{"formula": "BaRhIrGa2", "sg": "I-4m2", "xc": "SG4", "near-Fermi-level density of states (DOS, window half-width ≈ 0.2 eV) [states/eV per atom]": 0.317, "arithmetic mean of the Voigt and Reuss shear moduli [GPa]": 43.20, "VRH Young's modulus [GPa]": 109.7, "elastic tensor component C11 [GPa]": 158.9, "elastic tensor component C12 [GPa]": 61.16, "elastic tensor component C13 [GPa]": 52.36}
{"formula": "Hg2Zn3S2Se3", "sg": "R3m", "xc": "r²SCAN", "heat of formation [eV atom⁻¹]": -0.60}
{"formula": "Zr2PdPtCu2In2", "sg": "P-4m2", "xc": "GGA-PBEsol", "ρph(300 K) in the ab plane [μΩ-cm]": 47.09, "phonon-induced electrical resistivity in the c direction at 300 K [μΩ-cm]": 51.25, "electron-phonon coupling parameter": 0.433, "electronic MFP λe (T = 300 K) [nm]": 4.549}
{"formula": "CuAuGa2S4", "sg": "I-4", "xc": "GGA-PBEsol", "conduction-band effective mass [mₑ]": 0.08}